Computed values

triclinic Ga3I4InTe4 (P1) by optPBE-vdW => InTeI–GaTeI mixing energy (C2/m endmembers as reference) 3.680 meV atom⁻¹
In3GaTe4I4 (P1) by optPBE-vdW => InTeI–GaTeI mixing energy (C2/m endmembers as reference) 3.124 meV atom⁻¹
triclinic GaI2InTe2 (P1) by optB86b-vdW (remark: doubtful: it includes the strain energy of another functional's geometry) => InTeI–GaTeI mixing energy (C2/m endmembers as reference) 8.833 meV atom⁻¹